{"formula": "a-In–Ga–Zn–O with cation ratio In:Ga:Zn = 2:2:1", "case": "O atom (bonded to 2 Ga and 1 Zn at 1.81 to 2.08 Å), undefected host, quenched structure no. 6", "xc": "r2SCAN", "remark": "such values missed their lab check; a learned potential made the glass", "nuclear quadrupole coupling constant C_Q of ¹⁷O [MHz]": 4.90, "asymmetry parameter of the nuclear quadrupole interaction": 0.16}